First-principles data

[HSE06 on r²SCAN+rVV10 geometries] free-standing HfO₂ slab (parent phase: monoclinic P21/c, orientation: (010), cation layers: 6), with 1 adsorbed NH₃ per face in a 26 Å² surface unit cell (remark: not checked against measurements; sensitive to the arrangement of H; the k-mesh can miss a band edge): ionization energy averaged over both surfaces = 6.99 eV, Eea averaged over the two sides = 1.52 eV, computed energy band gap (counting any surface states) = 5.5 eV
[r²SCAN+rVV10] substrate-free ZrO₂ film 4 cation layers thick, cut parallel to the (010) plane of the non-polar Pbcn crystal, indices based on a 5.0 × 5.6 × 5.2 Å unit cell, bare surfaces (remark: the same calculation in HSE06 missed its lab check; the Pbcn crystal isn't quite a minimum; it may have no barrier to the lower form; only metastable; the k-mesh can miss a band edge): ionisation energy I from bulk Ev (mean of top and bottom faces) = 5.19 eV